Simulation summary

L10 iron platinum (P4/mmm, #123) by DFT (r2SCAN) → plasma frequency ωp 6.93 eV, rms Fermi velocity ⟨v_F²⟩^(1/2) 6.39 ×10⁵ m/s, λ × ρ0 7.81 ×10⁻¹⁶ Ω m², lowest free-carrier plasma energy 6.76 eV, maximum plasma frequency 7.02 eV, resistivity scaling figure of merit ρλ for the best axis 7.10 ×10⁻¹⁶ Ω m²
Ni3PS (P21/m, #11) by DFT (r2SCAN) → plasma frequency ωp 3.48 eV, rms Fermi velocity ⟨v_F²⟩^(1/2) 2.87 ×10⁵ m/s, λ × ρ0 12.4 ×10⁻¹⁶ Ω m², lowest free-carrier plasma energy 2.63 eV, maximum plasma frequency 4.16 eV, resistivity scaling figure of merit ρλ for the best axis 9.21 ×10⁻¹⁶ Ω m²
AlSc2Zn5 (Amm2, #38) by DFT (r2SCAN) → plasma frequency ωp 4.55 eV, rms Fermi velocity ⟨v_F²⟩^(1/2) 5.45 ×10⁵ m/s, λ × ρ0 14.4 ×10⁻¹⁶ Ω m², lowest free-carrier plasma energy 3.80 eV, maximum plasma frequency 4.93 eV, resistivity scaling figure of merit ρλ for the best axis 12.3 ×10⁻¹⁶ Ω m²
P3Ru4Sr (P4/mmm, #123) by DFT (r2SCAN) → plasma frequency ωp 4.14 eV, rms Fermi velocity ⟨v_F²⟩^(1/2) 4.13 ×10⁵ m/s, λ × ρ0 13.5 ×10⁻¹⁶ Ω m², lowest free-carrier plasma energy 2.62 eV, maximum plasma frequency 4.72 eV, resistivity scaling figure of merit ρλ for the best axis 10.5 ×10⁻¹⁶ Ω m²
As7Mg6Ni16 (Fm-3m, #225) by DFT (r2SCAN) → plasma frequency ωp 3.41 eV, rms Fermi velocity ⟨v_F²⟩^(1/2) 3.80 ×10⁵ m/s, λ × ρ0 17.2 ×10⁻¹⁶ Ω m²
Ge2LaPdRu (I-4m2, #119) by DFT (r2SCAN) → plasma frequency ωp 3.87 eV, rms Fermi velocity ⟨v_F²⟩^(1/2) 4.92 ×10⁵ m/s, λ × ρ0 17.0 ×10⁻¹⁶ Ω m², lowest free-carrier plasma energy 3.15 eV, maximum plasma frequency 5.02 eV, resistivity scaling figure of merit ρλ for the best axis 11.0 ×10⁻¹⁶ Ω m²
Ti2PdN (Cmcm) by DFT (r2SCAN) → plasma frequency ωp 3.63 eV, rms Fermi velocity ⟨v_F²⟩^(1/2) 3.74 ×10⁵ m/s, λ × ρ0 14.7 ×10⁻¹⁶ Ω m², lowest free-carrier plasma energy 2.63 eV, maximum plasma frequency 4.31 eV, resistivity scaling figure of merit ρλ for the best axis 11.3 ×10⁻¹⁶ Ω m²
Ga9Mg2Zn (P4/mmm, #123) by DFT (r2SCAN) → plasma frequency ωp 8.83 eV, rms Fermi velocity ⟨v_F²⟩^(1/2) 13.3 ×10⁵ m/s, λ × ρ0 8.76 ×10⁻¹⁶ Ω m², lowest free-carrier plasma energy 8.27 eV, maximum plasma frequency 9.10 eV, resistivity scaling figure of merit ρλ for the best axis 8.28 ×10⁻¹⁶ Ω m²
Ag3La4Sb8 (I-42m, #121) by r2SCAN+rVV10 → plasma frequency ωp 4.22 eV, rms Fermi velocity ⟨v_F²⟩^(1/2) 6.90 ×10⁵ m/s, λ × ρ0 22.3 ×10⁻¹⁶ Ω m², lowest free-carrier plasma energy 2.16 eV, maximum plasma frequency 4.94 eV, resistivity scaling figure of merit ρλ for the best axis 17.5 ×10⁻¹⁶ Ω m²
AgAl3Ga4La2 (P-4m2, #115) by DFT (r2SCAN) → plasma frequency ωp 3.33 eV, rms Fermi velocity ⟨v_F²⟩^(1/2) 5.69 ×10⁵ m/s, λ × ρ0 28.1 ×10⁻¹⁶ Ω m², lowest free-carrier plasma energy 2.05 eV, maximum plasma frequency 3.82 eV, resistivity scaling figure of merit ρλ for the best axis 22.5 ×10⁻¹⁶ Ω m²
As2NRu2Sr2 (C2/m, #12) by DFT (r2SCAN) → plasma frequency ωp 2.67 eV, rms Fermi velocity ⟨v_F²⟩^(1/2) 3.51 ×10⁵ m/s, λ × ρ0 26.3 ×10⁻¹⁶ Ω m², lowest free-carrier plasma energy 1.39 eV, maximum plasma frequency 3.19 eV, resistivity scaling figure of merit ρλ for the best axis 18.5 ×10⁻¹⁶ Ω m²
Ca2Pd4ZnSn3 (P-4m2) by DFT (r2SCAN) → plasma frequency ωp 5.10 eV, rms Fermi velocity ⟨v_F²⟩^(1/2) 6.76 ×10⁵ m/s, λ × ρ0 13.2 ×10⁻¹⁶ Ω m², lowest free-carrier plasma energy 4.31 eV, maximum plasma frequency 5.45 eV, resistivity scaling figure of merit ρλ for the best axis 11.2 ×10⁻¹⁶ Ω m²
Ba2Ir3 (Cmce, #64) by DFT (r2SCAN) → plasma frequency ωp 3.66 eV, rms Fermi velocity ⟨v_F²⟩^(1/2) 4.98 ×10⁵ m/s, λ × ρ0 20.0 ×10⁻¹⁶ Ω m², lowest free-carrier plasma energy 0.57 eV, maximum plasma frequency 4.98 eV, resistivity scaling figure of merit ρλ for the best axis 11.0 ×10⁻¹⁶ Ω m²
AgAl2Pd (P4/mmm, #123) by DFT (r2SCAN) → plasma frequency ωp 7.40 eV, rms Fermi velocity ⟨v_F²⟩^(1/2) 12.6 ×10⁵ m/s, λ × ρ0 11.6 ×10⁻¹⁶ Ω m², lowest free-carrier plasma energy 6.98 eV, maximum plasma frequency 7.60 eV, resistivity scaling figure of merit ρλ for the best axis 11.0 ×10⁻¹⁶ Ω m²
CCrFeSc2Si2 (Cm, #8) by DFT (r2SCAN) → plasma frequency ωp 2.10 eV, rms Fermi velocity ⟨v_F²⟩^(1/2) 2.36 ×10⁵ m/s, λ × ρ0 28.1 ×10⁻¹⁶ Ω m², lowest free-carrier plasma energy 1.32 eV, maximum plasma frequency 2.76 eV, resistivity scaling figure of merit ρλ for the best axis 17.0 ×10⁻¹⁶ Ω m²
Mg2Ir3Zn6 (C2/m) by DFT (r2SCAN) → plasma frequency ωp 4.39 eV, rms Fermi velocity ⟨v_F²⟩^(1/2) 5.25 ×10⁵ m/s, λ × ρ0 14.2 ×10⁻¹⁶ Ω m², lowest free-carrier plasma energy 3.11 eV, maximum plasma frequency 5.34 eV, resistivity scaling figure of merit ρλ for the best axis 9.95 ×10⁻¹⁶ Ω m²